Calculated properties

Calculations on Sc3NTe3 in P-62m with DFT-PBEsol yield a density of states within about 0.2 eV of the Fermi energy of 0.120 states/eV per atom.

With DFT-PBEsol, we obtain for TiRuP in P-62m a density of states within about 0.2 eV of the Fermi energy of 0.746 states/eV per atom.

Calculations on TiGa3N4 in Pm-3m with LAK yield a density of states within about 0.2 eV of the Fermi energy of 0.279 states/eV per atom.

Calculations on ScZn3C2 in P6/mmm with revPBE (remark: doubtful) yield a density of states within about 0.2 eV of the Fermi energy of 0.426 states/eV per atom.

With DFT-PBEsol, we obtain for Re in P63/mmc (uniaxial [0001] strain of +3%, laterally clamped) a density of states within about 0.2 eV of the Fermi energy of 0.700 states/eV per atom, a ⟨vF⟩ of 5.622 10⁵ m/s, an energy difference ΔE with respect to the unstrained lattice of 26.91 meV atom⁻¹ and a σ (uniaxial, tension positive) of 19.46 GPa.

With LAK, we obtain for ZrSn2O in Cmmm a density of states within about 0.2 eV of the Fermi energy of 0.338 states/eV per atom.

Calculations on RuNiCo in Imm2 with DFT-r2SCAN yield a density of states within about 0.2 eV of the Fermi energy of 1.215 states/eV per atom and a ⟨vF⟩ of 2.515 10⁵ m/s.

With DFT-PBEsol, we obtain for NiAs-type CrAs a density of states within about 0.2 eV of the Fermi energy of 0.607 states/eV per atom, a ⟨vF⟩ of 3.696 10⁵ m/s, a spin polarization P close to the Fermi level of 22.00 % and a maximum atom-resolved spin moment of 2.289 Bohr magnetons. Experimentally, CrAs (MnP type, Pnma) has an ordered moment of 1.7 μB (for Cr, double-helical magnetic order).

With DFT-PBE, we obtain for TiMoSi in P3m1 a density of states within about 0.2 eV of the Fermi energy of 0.623 states/eV per atom and a ⟨vF⟩ of 3.126 10⁵ m/s.

With DFT-PBE, we obtain for Pt3Ge in C2/m (at 3 GPa) (remark: doubtful) a density of states within about 0.2 eV of the Fermi energy of 0.250 states/eV per atom.

Calculations on NbS2 in P63/mmc with PBE+D3(BJ) yield a density of states within about 0.2 eV of the Fermi energy of 0.854 states/eV per atom.

With DFT-PBEsol, we obtain for HfZrTiN3 in P3m1 (+3% (0001) biaxial strain, out-of-plane dimension fixed) (remark: doubtful: the k-mesh, or the interpolation on it, may be too coarse) a density of states within about 0.2 eV of the Fermi energy of 0.370 states/eV per atom.

Calculations on Sr2TiRuO6 in I4/m (in the Sr2HfRuO6 lattice) with DFT-PBE yield a density of states within about 0.2 eV of the Fermi energy of 0.255 states/eV per atom, a spin polarization P close to the Fermi level of -90.08 % and a maximum atom-resolved spin moment of 1.385 Bohr magnetons.

Calculations on hexagonal close-packed Rh with DFT-PBEsol yield a density of states within about 0.2 eV of the Fermi energy of 1.619 states/eV per atom and a ⟨vF⟩ of 3.898 10⁵ m/s.

With DFT-PBEsol, we obtain for MnPdPt3Ni3 in P4mm a density of states within about 0.2 eV of the Fermi energy of 1.316 states/eV per atom, a spin polarization P close to the Fermi level of -4.74 % and a maximum atom-resolved spin moment of 3.174 Bohr magnetons.

With DFT-r2SCAN, we obtain for Nb6PtAu in Pm-3 (-0.8% biaxial strain in the (001) plane) a density of states within about 0.2 eV of the Fermi energy of 1.141 states/eV per atom, an energy difference ΔE with respect to the unstrained lattice of 3.456 meV atom⁻¹ and a direction-averaged in-plane stress σip (positive for tension) of -3.662 GPa.

Calculations on CdTiH3F3 in Pmmm (-1.2% uniaxial strain along [010]) with DFT-PBEsol yield a density of states within about 0.2 eV of the Fermi energy of 0.120 states/eV per atom, a spin polarization P close to the Fermi level of 58.28 %, a maximum atom-resolved spin moment of 0.328 Bohr magnetons, an energy difference ΔE with respect to the unstrained lattice of 1.831 meV atom⁻¹ and a σ (uniaxial, tension positive) of -2.681 GPa.

With DFT (LDA), we obtain for ordered PbSi0.5Ge1.5 in Cm ([001] axis strained uniaxially by +3.6%) a density of states within about 0.2 eV of the Fermi energy of 0.078 states/eV per atom, an energy difference ΔE with respect to the unstrained lattice of 7.166 meV atom⁻¹ and a σ (uniaxial, tension positive) of 2.451 GPa.

With DFT (LDA), we obtain for ZrHfN2 in P4/mmm a density of states within about 0.2 eV of the Fermi energy of 0.293 states/eV per atom and a ⟨vF⟩ of 10.62 10⁵ m/s.

Calculations on PtPdGeSi in Pm (+2% biaxial strain in the (010) plane) with vdW-DF-cx yield a density of states within about 0.2 eV of the Fermi energy of 0.261 states/eV per atom.

Calculations on Ta2W2Mo in Fmm2 ([001] axis strained uniaxially by -1.6%) with DFT-PBEsol yield a density of states within about 0.2 eV of the Fermi energy of 0.545 states/eV per atom, an energy difference ΔE with respect to the unstrained lattice of 3.876 meV atom⁻¹ and a σ (uniaxial, tension positive) of -4.631 GPa.

With DFT-PBEsol, we obtain for Fe2Ag4GaSi in R-3m a density of states within about 0.2 eV of the Fermi energy of 1.100 states/eV per atom, a spin polarization P close to the Fermi level of -74.05 % and a maximum atom-resolved spin moment of 2.941 Bohr magnetons.

With DFT-r2SCAN, we obtain for LiMg2Ag in Fm-3m ([111] axis strained uniaxially by -0.75%) a density of states within about 0.2 eV of the Fermi energy of 0.317 states/eV per atom, a ⟨vF⟩ of 11.03 10⁵ m/s, an energy difference ΔE with respect to the unstrained lattice of 0.543 meV atom⁻¹ and a σ (uniaxial, tension positive) of -0.788 GPa.

Calculations on TiBi2AlO6 in R3 (+0.75% shear, axes [11-20] and [0001]) with DFT-PBEsol yield a density of states within about 0.2 eV of the Fermi energy of 0.332 states/eV per atom, an energy difference ΔE with respect to the unstrained lattice of 0.144 meV atom⁻¹ and a τ of 0.532 GPa.

With DFT-PBE, we obtain for nickeline (NiAs) in P63/mmc (+1% biaxial strain in the (10-10) plane) a density of states within about 0.2 eV of the Fermi energy of 0.559 states/eV per atom, a ⟨vF⟩ of 5.453 10⁵ m/s, an energy difference ΔE with respect to the unstrained lattice of 1.224 meV atom⁻¹ and a direction-averaged in-plane stress σip (positive for tension) of 1.574 GPa.

Calculations on BiTaS2 in R-3m with SCAN yield a density of states within about 0.2 eV of the Fermi energy of 0.575 states/eV per atom and a ⟨vF⟩ of 4.649 10⁵ m/s.

With DFT-PBEsol, we obtain for Hf3Ti3C4 in P3m1 (remark: doubtful) a density of states within about 0.2 eV of the Fermi energy of 0.262 states/eV per atom.

Calculations on Li2AuSb in F-43m with r²SCAN+D4 yield a density of states within about 0.2 eV of the Fermi energy of 0.049 states/eV per atom.

Calculations on Fe2Co4GePb in P4/mmm with DFT-PBE yield a density of states within about 0.2 eV of the Fermi energy of 0.705 states/eV per atom, a spin polarization P close to the Fermi level of -34.57 % and a maximum atom-resolved spin moment of 2.803 Bohr magnetons.

With DFT-r2SCAN, we obtain for sudburyite (PdSb) in P63/mmc a density of states within about 0.2 eV of the Fermi energy of 0.412 states/eV per atom and a ⟨vF⟩ of 8.701 10⁵ m/s.

Calculations on TaSbCl in P3m1 with rev-vdW-DF2 (remark: doubtful) yield a density of states within about 0.2 eV of the Fermi energy of 0.421 states/eV per atom.

With DFT (LDA), we obtain for a 2D form of CuAlPBr (remark: doubtful) a density of states within about 0.2 eV of the Fermi energy of 0.587 states/eV per atom.